Computed values

Hf3Cu2Ge3 (space group Cmcm) / r²SCAN, with faces that a learned potential relaxed and DFT didn't / nanoparticle formation energy ΔE$_{f}$ at a size of 5 nm, using slab models relaxed only with a machine-learned interatomic potential -0.316 eV/atom